{"formula": "orthorhombic AgCaSi2", "sg": "Cmcm", "xc": "DFT-r2SCAN", "density [g cm⁻³]": 4.32, "energy above the convex hull of competing phases [meV/atom]": 42, "E_coh [eV atom⁻¹]": 3.92, "density of states at the Fermi level [per eV per atom]": 0.22}
{"formula": "YThN2", "sg": "P4/mmm", "xc": "DFT-r2SCAN", "density [g cm⁻³]": 8.99, "energy above the convex hull of competing phases [meV/atom]": 28, "E_coh [eV atom⁻¹]": 6.73, "density of states at the Fermi level [per eV per atom]": 0.26}
{"formula": "orthorhombic ZnGeN2", "sg": "Pna21", "xc": "r2SCAN+rVV10", "density [g cm⁻³]": 6.12, "energy above the convex hull of competing phases [meV/atom]": -235, "E_coh [eV atom⁻¹]": 4.23}
{"formula": "trigonal CdMg2O3", "sg": "P-3m1", "xc": "DFT-r2SCAN", "density [g cm⁻³]": 5.49, "energy above the convex hull of competing phases [meV/atom]": 53, "E_coh [eV atom⁻¹]": 4.52}